cubic GeTe (Fm-3m)
functional: HSE06
remark: doubtful: the step to a band edge, which was taken from another method's bands, may not hold here
calculated electronic band gap: 0.31 eV
observed: GeTe (R3m): optical gap 0.8 eV (crystalline, approximate absorption edge, probably Burstein-shifted above the true gap)

BiNbI₈ (C2/m)
functional: HSE03
calculated electronic band gap: 0.49 eV

Mg₄ZrSnO₈ (P2/m)
functional: PBEsol
min. optical phonon freq. at Γ (imag. as negative): 100.3 cm-1
direction-averaged optical dielectric constant: 3.704
directionally averaged long-wavelength refractive index: 1.925

Pb₃SnTi₂O₉ (Cm), uniaxial strain ∥ [010]: -1%
functional: BLYP
remark: doubtful: the cell may not be fully relaxed
calculated electronic band gap: 2.35 eV

Pt₃Pd₄NiSi₈ (Pm), pressure: 3 GPa
functional: LDA
D(E) averaged from about 0.4 eV below to about 0.4 eV above E_F: 0.255 states/eV per atom

CsNaSeO₄ (P3̄m1)
functional: PBEsol
CBM effective mass: 0.50 m₀

Zn2PH (P-6m2), at 6 GPa
functional: r2SCAN
remark: doubtful: the average over energy may be far from the value at the Fermi level itself, and can even change the other way
D(E) averaged from about 0.2 eV below to about 0.2 eV above E_F: 0.032 states/eV per atom

AlIn₅P₆ (Cm)
functional: PBE
calculated electronic band gap: 0.80 eV

Ba2TiSnO6 (P4/mmm), +1% uniaxial strain along [001]
functional: r2SCAN
CBM effective mass: 0.39 m₀

In₂AlSb₃ (P3m1)
functional: PBE
cell volume per atom: 34.3 Å³ per atom

ScInSiGeO₇ (P1), (001) biaxial strain, ε = -1.2%
functional: PBE
CBM effective mass: 0.44 m₀

TaNbCN (P4/mmm)
functional: revPBE
D(E) averaged from about 0.2 eV below to about 0.2 eV above E_F: 0.401 states/eV per atom
average Fermi velocity: 8.395 10⁵ m/s